{"compound": "reaction RuCp2* → Ru(Cp)* + (Cp)* on Ru(0001) precovered with 7.5 CO per nm²", "system": "in-plane cell area 1.59 nm²", "method": "RPBE//rev-vdW-DF2", "remark": "DFT didn't follow the whole path; the clean surface's value is doubtful", "change in transition-state energy from the clean surface, with both energies relative to the gas [eV]": 0.62}
{"compound": "zinc-blende gallium arsenide", "space_group": "F-43m", "system": "H_i-As_Ga associate, charge -1, C3v symmetry, local vibrational mode: the highest of 2, mainly a stretch of As-H", "method": "DFT (r2SCAN)", "harmonic frequency shift on replacing the defect's hydrogen with deuterium [cm^-1]": -540.2, "harmonic frequency ratio r = ω(H)/ω(D) for deuterium substitution of the defect's hydrogen": 1.406}
{"compound": "InGaZnO4 quenched into the amorphous state at 270 K ps⁻¹", "system": "O atom (of a hydroxyl; neighbours In at 2.12 Å (which has 5 O), Zn at 2.17 Å (5 O), In at 2.37 Å (6 O); H at 0.973 Å; 0.97 Å from the defect) at interstitial H (charge +1; as a hydroxyl; nearest metals Ga at 2.6 Å, Zn at 2.7 Å, In at 2.7 Å, In at 3.0 Å and In at 3.0 Å), broadening of 1 eV, energy axis shifted so the ZnO peak matches experiment", "method": "r2SCAN with half a core hole", "remark": "not checked against measurements; a learned potential made the glass; includes a lasting rearrangement of the glass", "O K-edge absorption cross section at the 1st of 3 peaks [Mb]": 0.71, "O K-edge absorption cross section at the 2nd of 3 peaks [Mb]": 1.25, "σ_peak (O K-edge XAS, peak 3 of 3) [Mb]": 0.64}
{"compound": "Si2CN4 (silicon carbodiimide nitride)", "space_group": "Aea2", "system": "Ru_C", "method": "G₀W₀@r2SCAN + r2SCAN relaxation energies", "remark": "less sure for a partly filled d or f shell; an unsure finite-size correction; the carriers may be the host's own; a charge may not be stable; the host's gap may be too narrow; not converged with the cell's size; not checked against measurements", "(2−/3−) triple acceptor level above the valence band [eV]": 5.71, "(3−/4−) transition level above the valence band [eV]": 6.26}
{"compound": "monoclinic HfO2", "space_group": "P21/c", "system": "Al on Hf's site next to In on Hf's site, charge -2", "method": "DFT (r2SCAN)", "remark": "such values missed their lab check", "initial-state O 1s core-level shift ΔEB with respect to the perfect crystal for the atom at 4.2 Å from the defect centre [eV]": -0.68}
{"compound": "bare Mo(110)", "system": "O atom (bonded to C; one of 3 alike) of intact adsorbed Cr(CO)6, coverage 0.89 per nm²", "method": "r2SCAN ΔSCF on r2SCAN+rVV10 geometries", "remark": "not checked against measurements; a charge-transfer final state, so the main line may lie higher", "O 1s BE shift (after adding the work function of the surface without adsorbates, reference: O attached to C in Cr(CO)6 vapor) [eV]": -2.51, "electronic relaxation part of the work-function-corrected oxygen 1s XPS shift vs. O attached to C in Cr(CO)6 vapour (Φ of the adsorbate-free surface added) [eV]": -2.27}
{"compound": "cubic yttrium oxide", "space_group": "Ia-3", "system": "Si_Y, charge +2, spin 1/2, on the Y site with 6 O at a mean 2.28 Å, about C1 symmetry, nucleus: Si with 4 O at 1.68 to 1.69 Å, part of the defect, 2.97 Å from the atom with the most spin", "method": "DD-PBE0 on HSE06 geometries", "atomic spin population (Voronoi partitioning) [electrons]": -0.003}
{"compound": "ordered In0.5Al0.5P", "space_group": "P-4m2", "system": "K_Al", "method": "DD-RSH-CAM", "d_min(K–P), q = -2 [Å]": 2.89, "off-center displacement of K (charge state -2) [Å]": 0.73}
{"compound": "AlH3–I bond-breaking step AlH3I* → AlH3* + I* on Al-terminated D023-ZrAl3(110)", "method": "RPBE//rev-vdW-DF2", "activation barrier relative to the adsorbed reactant [eV]": 0.07}
{"compound": "Mo(CO)6 on 1 ML Cl-capped Si(111) (one Cl atop each top Si)", "system": "non-dissociative adsorption, θ = 0.87 nm⁻²", "method": "rev-vdW-DF2//r2SCAN+rVV10", "remark": "not checked against measurements", "adsorption energy E_ads (negative = exothermic) [eV]": -0.28}
{"compound": "bare TiN(100) surface", "system": "one impact of a neutral 15 eV Ar atom, incident along the surface normal, impact point 0.1 Å from the centre of the widest gap among the topmost atoms, path 1.40 Å from one top N and 1.58 Å from another top N, substrate at 0 K", "method": "r2SCAN molecular dynamics", "remark": "one trajectory, not a mean", "largest depth attained by Ar along the inward normal from the uppermost host atom (negative above it) [Å]": -0.84, "minimum over time of the distance from the projectile to the nearest N atom [Å]": 2.06, "minimum over time of the distance from the projectile to the nearest Ti atom [Å]": 1.94, "highest single-atom titanium recoil energy in the target [eV]": 1.87, "highest single-atom nitrogen recoil energy in the target [eV]": 1.19}
{"compound": "ethylcyclopentadienyl on the Ir(100) surface", "system": "in-plane cell area 1.19 nm²", "method": "RPBE//rev-vdW-DF2", "remark": "not checked against measurements; a forced packing, past saturation", "E_form per adsorbate (mean, 4.2 nm⁻², reference states CH4(g), H2(g)) [eV]": 8.39}